First-principles data

## intermetallic NbRh$_2$Co (P4/mmm)
PBEsol+DMFT results
maximum PM-phase persistent d-shell moment: 0.340 Bohr magnetons
largest instantaneous d-shell moment m$_{inst}$: 1.710 Bohr magnetons
quasiparticle mass renormalization: 1.397